First-principles data

Task: estimate the Boltzmann equation in r2SCAN+U result for Ni1 O6 V2 in C2/c, no. 15.
Answer: wave-like tunneling fraction of the lattice thermal conductivity at 300 K from the Boltzmann transport equation with r2SCAN+U 14.81 % and mean phonon Γ/ω at 300 K (r2SCAN+U BTE) 2.99 %

Q: What does HSE give for CaCo2O4 in P21/m (temperature: 300)?
A: The HSE06 lattice thermal conductivity κ<sub>lat</sub> in the c direction at 300 K from the phonon Boltzmann equation is 17.64 W/m-K.

Q: What does HSE give for CoBO3 in R-3c?
A: The formation enthalpy is -1.85 eV atom⁻¹.

Task: estimate the HSE result for Ge7 Si5 in P31m, no. 157.
Answer: atomic volume 21.6 Å³ per atom

Task: estimate the r²SCAN result for the (1 1 1) Ag2 Na4 O1 surface in P4/nmm, no. 129.
Answer: workfunction 2.69 eV

Q: What does r²SCAN give for O9 Ta2 Ti2 in Cmcm, no. 63?
A: The formation enthalpy is -3.16 eV atom⁻¹.

Q: What does r²SCAN give for the (0 0 1) Na1 Se2 Zr1 surface in I4<sub>1</sub>/amd, no. 141?
A: The workfunction is 3.35 eV.

Q: What does r²SCAN give for the (1 1 0) MgAgAs-type ScAuSn surface?
A: The E<sub>surf</sub> is 1.44 J m⁻².

Q: What does r²SCAN give for Au3 Na2 Pd1 in R-3m, no. 166?
A: The width of the photon-energy range with indefinite permittivity is 0.00 eV, the chroma √(a*² + b*²) is 1, the perceptual lightness L* is 80, the redness (a*) is 0.00, the yellowness (b*) is -1 and the minimum principal-axis plasma energy ħω_p,min is 4.22 eV.

Q: What does r2SCAN+rVV10 give for Bi2 Ca1 O6 in P-31m, no. 162?
A: The density is 7.05 g/cm³, the energy relative to competing phases is 35 meV per atom and the E<sub>coh</sub> per atom is 4.25 eV atom⁻¹.

Task: estimate the r2SCAN+rVV10 result for F1 N1 W1 in P6<sub>3</sub>mc, no. 186.
Answer: density 9.93 g/cm³, energy relative to competing phases 553 meV per atom, E<sub>coh</sub> per atom 5.62 eV atom⁻¹ and D(E<sub>F</sub>) 0.16 per eV per atom

Q: What does r2SCAN+rVV10 give for Br3 Cl3 I1 Nb3 Te1 in P3m1, no. 156?
A: The elastic shear modulus is 14 GPa and the E-modulus is 36 GPa.

Q: What does r2SCAN+rVV10 give for Mg1 Po1 in F-43m, no. 216?
A: The density is 5.33 g/cm³, the energy relative to competing phases is -367 meV per atom and the E<sub>coh</sub> per atom is 2.86 eV atom⁻¹.
In the lab, Mg1 Po1 (NiAs type, P63/mmc) shows a density of 6.7 g/cm³ (calculated from lattice parameters).

Task: estimate the r²SCAN result for Ta6O in Fddd.
Answer: compression modulus 230 GPa

Task: estimate the HSE result for B2 F7 N1 O2 in C2, no. 5.
Answer: calculated bandgap energy 6.09 eV

Task: estimate the Boltzmann equation in r2SCAN+U result for Mg2 Ni1 O3 in P6<sub>3</sub>/mmc, no. 194 (temperature: 300) (remark: without scattering by spins).
Answer: r2SCAN+U direction-averaged lattice thermal conductivity κ<sub>L</sub> at 300 K 16.82 W/m-K, minimum over directions of the lattice thermal conductivity κ<sub>l</sub> at 300 K from Boltzmann transport using r2SCAN with a Hubbard U correction 11.38 W/m-K and ratio of κ<sub>ph</sub> along the most conductive direction to that along the least conductive (300 K, Boltzmann equation, r²SCAN+U) 1.72